Formula	Case	Method	Remark	Result
β-Si3N4(0001) with 6.0 OH and 6.0 NH per nm², carrying the product of O-H* + MoO2(acac)2 → O-MoO2(acac)* + Hacac	reaction MoO2(acac)* + H2 → MoHO2* + Hacac, 1.50 nm² cell, gas at 10 Pa	transition-state theory on optB88-vdW//r2SCAN+rVV10	not checked against measurements; the slab has a lower form	base-10 logarithm of the per-site net rate in s⁻¹ at 150 °C, assuming no competing reactions -15.2; base-10 logarithm of the per-site net rate in s⁻¹ at 250 °C, assuming no competing reactions -10.8; base-10 logarithm of the per-site net rate in s⁻¹ at 350 °C, assuming no competing reactions -8.2; base-10 logarithm of the per-site net rate in s⁻¹ at 450 °C, assuming no competing reactions -6.5
a-SiO$_2$ with a surface OH coverage of 4.1 per nm²	reaction O-H* + HfCp(OMe)3 → O-Hf(C5H5)(OMe)2* + MeOH (HfCp(OMe)3 = (cyclopentadienyl)trimethoxohafnium) at a full inhibitor layer of (dimethylamino)trimethylsilane (bound by SiMe3(NMe2) + H* → SiC3H9* + C2H7N; 2.8 per nm²), 1.45 nm² cell, gas at 10 Pa	transition-state theory on r2SCAN+rVV10	not checked against measurements; one patch of a glass that a learned potential made; the slab has a lower form; with estimated vibrations	base-10 logarithm of the per-site net rate in s⁻¹ at 150 °C, assuming no competing reactions -14.5; base-10 logarithm of the per-site net rate in s⁻¹ at 250 °C, assuming no competing reactions -13.1; base-10 logarithm of the per-site net rate in s⁻¹ at 350 °C, assuming no competing reactions -12.2
clean tungsten (110) surface	reaction Hhfac → hfac* + H* (by O-H scission; Hhfac = hexafluoroacetylacetone (enol)), 1.13 nm² cell, gas at 10 Pa	transition-state theory on optB88-vdW//r2SCAN+rVV10	r2SCAN+rVV10 missed its lab check on sticking probabilities	base-10 logarithm of the per-site net rate in s⁻¹ at 150 °C, assuming no competing reactions 3.9; base-10 logarithm of the per-site net rate in s⁻¹ at 250 °C, assuming no competing reactions 4.2; base-10 logarithm of the per-site net rate in s⁻¹ at 350 °C, assuming no competing reactions 4.2; base-10 logarithm of the per-site net rate in s⁻¹ at 450 °C, assuming no competing reactions 4.1
amorphous HfO2 with 6.7 OH per nm²	reaction HfCp2Cl2 → Hf(C5H5)2Cl* + Cl* (HfCp2Cl2 = dichlorobis(cyclopentadienyl)hafnium), 1.19 nm² cell, gas at 10 Pa	transition-state theory on r2SCAN+rVV10	this method missed its lab check on sticking probabilities; a lower path may exist; one patch of a glass that a learned potential made; the product can fall back, so it assumes a further step that takes 1 s	base-10 logarithm of the per-site net rate in s⁻¹ at 150 °C, assuming no competing reactions 0.3; base-10 logarithm of the per-site net rate in s⁻¹ at 250 °C, assuming no competing reactions -1.7; base-10 logarithm of the per-site net rate in s⁻¹ at 350 °C, assuming no competing reactions -3.8; base-10 logarithm of the per-site net rate in s⁻¹ at 450 °C, assuming no competing reactions -5.3
clean ruthenium (0001) surface	reaction RuO4 → RuO3* + O* at a full inhibitor layer of ethanethiol (bound by EtSH → C2H5S* + ½ H2; 6.3 per nm²), 1.57 nm² cell, gas at 10 Pa	transition-state theory on optB88-vdW//r2SCAN+rVV10	not checked against measurements; each molecule is taken to wait as the bound ion; from a constrained structure, not a true saddle; the adsorbed precursor is ionized, so this holds only at about one per cell; the inhibitors move aside, over an unknown barrier; the rate leaves out the wait in a deeper state, so may be far too fast; the top may be a constrained point on the way into the layer; with estimated vibrations	base-10 logarithm of the per-site net rate in s⁻¹ at 150 °C, assuming no competing reactions 2.2; base-10 logarithm of the per-site net rate in s⁻¹ at 250 °C, assuming no competing reactions 2.9; base-10 logarithm of the per-site net rate in s⁻¹ at 350 °C, assuming no competing reactions 2.6
NH-functionalized TiN(111) with all sites of the next N plane taken by NH	reaction N-H* + RuO4 → N-RuO3(OH)*, 0.93 nm² cell, gas at 10 Pa	transition-state theory on r2SCAN+rVV10	this method missed its lab check on sticking probabilities; a structure isn't fully relaxed; includes a rearrangement of the surface; other bonds change too; the product can fall back, so it assumes a further step that takes 1 s	base-10 logarithm of the per-site net rate in s⁻¹ at 150 °C, assuming no competing reactions 3.7; base-10 logarithm of the per-site net rate in s⁻¹ at 250 °C, assuming no competing reactions 3.0; base-10 logarithm of the per-site net rate in s⁻¹ at 350 °C, assuming no competing reactions 2.4; base-10 logarithm of the per-site net rate in s⁻¹ at 450 °C, assuming no competing reactions 2.0
a-Al$_2$O$_3$ with a surface OH coverage of 7.2 per nm²	reaction [C3H7O]* + Mo(CO)6 → [C3H7O]Mo(CO)5* + CO at a full inhibitor layer of isopropanol (bound by iPrOH + OH* → C3H7O* + H2O; 3.6 per nm²), 1.11 nm² cell, gas at 10 Pa	transition-state theory on optB88-vdW//r2SCAN+rVV10	not checked against measurements; one patch of a glass that a learned potential made; the slab has a lower form; with estimated vibrations	base-10 logarithm of the per-site net rate in s⁻¹ at 150 °C, assuming no competing reactions -14.1; base-10 logarithm of the per-site net rate in s⁻¹ at 250 °C, assuming no competing reactions -11.4; base-10 logarithm of the per-site net rate in s⁻¹ at 350 °C, assuming no competing reactions -9.6
clean copper (111) surface	reaction Ru(EtCp)2 → C14H17Ru* + H* (by C-H scission; Ru(EtCp)2 = bis(ethylcyclopentadienyl)ruthenium) at a full inhibitor layer of diethyl sulfide (bound by Et2S → C4H9S* + ½ H2; 2.7 per nm²), less one molecule per cell,, 1.48 nm² cell, gas at 10 Pa	transition-state theory on optB88-vdW//r2SCAN+rVV10	not checked against measurements; assumes that the H is carried off; the inhibitors move aside, over an unknown barrier; with estimated vibrations	base-10 logarithm of the per-site net rate in s⁻¹ at 150 °C, assuming no competing reactions -4.6; base-10 logarithm of the per-site net rate in s⁻¹ at 250 °C, assuming no competing reactions -3.8; base-10 logarithm of the per-site net rate in s⁻¹ at 350 °C, assuming no competing reactions -3.2
clean cobalt (0001) surface	reaction [C6H5N]H* + MoO2Cl2 → [C6H5N]MoO2Cl* + HCl at a full inhibitor layer of aniline (bound by aniline → C6H6N* + ½ H2; 2.0 per nm²), 1.47 nm² cell, gas at 10 Pa	transition-state theory on rev-vdW-DF2//r2SCAN+rVV10	not checked against measurements; from a constrained structure, not a true saddle; the separated products may be too high; with estimated vibrations	base-10 logarithm of the per-site net rate in s⁻¹ at 250 °C, assuming no competing reactions 4.1; base-10 logarithm of the per-site net rate in s⁻¹ at 400 °C, assuming no competing reactions 3.5; base-10 logarithm of the per-site net rate in s⁻¹ at 550 °C, assuming no competing reactions 2.9
hydroxylated m-ZrO$_2$($\bar{1}$11) with 4.5 bridging OH/nm²	reaction O-H* + MoCl5 → O-MoCl4* + HCl at a full inhibitor layer of bis(dimethylamino)dimethylsilane (bound by SiMe2(NMe2)2 + H* → SiC4H12N* + C2H7N; 2.3 per nm²), 1.33 nm² cell, gas at 10 Pa	transition-state theory on r2SCAN+rVV10	not checked against measurements; a structure isn't fully relaxed; from a constrained structure, not a true saddle; the final products' energy is unknown; the reference layer relaxed to a lower form; with estimated vibrations	base-10 logarithm of the per-site net rate in s⁻¹ at 250 °C, assuming no competing reactions -28.6; base-10 logarithm of the per-site net rate in s⁻¹ at 400 °C, assuming no competing reactions -22.3; base-10 logarithm of the per-site net rate in s⁻¹ at 550 °C, assuming no competing reactions -18.3
H/Si(100)-(2×1) at one H per dimer atom	reaction RuCp2 → Ru(C5H5)* + C5H5* (with further changes of bonds, opening one of the surface's Si-Si bonds; RuCp2 = bis(cyclopentadienyl)ruthenium), 1.18 nm² cell, gas at 10 Pa	transition-state theory on optB88-vdW//r2SCAN+rVV10	r2SCAN+rVV10 missed its lab check on sticking probabilities; a higher saddle may lie on the way; other bonds change too; the product can fall back, so it assumes a further step that takes 1 s; the saddle covers only part of the step; with estimated vibrations	base-10 logarithm of the per-site net rate in s⁻¹ at 150 °C, assuming no competing reactions -27.3; base-10 logarithm of the per-site net rate in s⁻¹ at 250 °C, assuming no competing reactions -24.5; base-10 logarithm of the per-site net rate in s⁻¹ at 350 °C, assuming no competing reactions -22.6; base-10 logarithm of the per-site net rate in s⁻¹ at 450 °C, assuming no competing reactions -21.2